Computed values

AuAgK2O4 (Immm) by r²SCAN -> modulus of rigidity 16 GPa, Young's modulus 42 GPa
AuNaS (Cmme) by r2SCAN+rVV10 -> modulus of rigidity 9 GPa, Young's modulus 26 GPa